Simulation summary

Calculations on a B–Mg defect pair (BN–MgB) in hexagonal BN (at the measured lattice, charge +1, atom: Mg with 5 N at 2.26 to 2.69 Å and 7 B at 2.30 to 2.68 Å, part of the defect) with r2SCAN ΔSCF (remark: such values missed their lab check, which had only other elements; the frozen core may make Mg's shifts 10 to 20% too large) yield an initial-state part of the Mg 2p shift (relative to Mg on B's site at charge -1) of 5.19 eV.